Computed values

formula; functional; remark; result
Al(N(CH3)2)3F* on Al-terminated RuAl(100); rev-vdW-DF2; -; "nearest-neighbor distance from adsorbate Al to surface Al 2.99 Å; shortest N–Al bond length between adsorbate and surface 2.07 Å; length of the longest Al-N bond within the adsorbed species 1.99 Å; length of the longest C-N bond within the adsorbed species 1.49 Å; intra-adsorbate Al–F bond length 1.70 Å"
AlH2(N(CH3)2) adsorbed on Al-terminated θ-CuAl2(001); rev-vdW-DF2; some starts fell apart, so it may be short-lived; "nearest-neighbor distance from adsorbate Al to surface Al 2.61 Å; shortest N–Al bond length between adsorbate and surface 2.02 Å; shortest H–Al bond length between adsorbate and surface 1.77 Å; intra-adsorbate Al–N bond length 1.95 Å; length of the longest C-N bond within the adsorbed species 1.49 Å; length of the longest Al-H bond within the adsorbed species 1.74 Å"
AlHCl2 adsorbed on Al/Sc-terminated Al3Sc(111); rev-vdW-DF2; -; "nearest-neighbor distance from adsorbate Al to surface Al 2.70 Å; shortest Al–Sc bond length between adsorbate and surface 2.82 Å; shortest Cl–Al bond length between adsorbate and surface 2.69 Å; shortest H–Sc bond length between adsorbate and surface 2.03 Å; length of the longest Al-Cl bond within the adsorbed species 2.23 Å; intra-adsorbate Al–H bond length 1.67 Å"